According to r²SCAN, magnesium metasilicate (Pbcn) has a calculated band gap of 5.55 eV. As measured, MgSiO3 (enstatite, Pbca) has a band gap of 8.8 eV (300 K, normal-incidence specular reflectance).